monoclinic TlAs in P21/m / r²SCAN / states at Fermi level 0.28 per eV per atom
LiZnGa in Pnma / r²SCAN / states at Fermi level 0.18 per eV per atom
tetragonal Pa3Ir in I-42m / r²SCAN / states at Fermi level 1.55 per eV per atom
1H-CaAlSi / r2SCAN+rVV10 / states at Fermi level 0.318 per eV per atom